Computed values

With PBEsol, we obtain for Sn5SiO12 (Cm) (remark: doubtful: the cell and its end members may not have kept one structure) an energy of mixing from SiO2 and SnO2 in the Ibam structure of 50.22 meV/atom.